Computed values

Cl substituting for Ni at the (011) twin boundary in MnP-type NiSi, 1.51 solute atoms per nm² | RPBE (remark: not checked against measurements) | segregation energy from the same sort of site in bulk NiSi (negative if bound) at the most stable site: -0.71 eV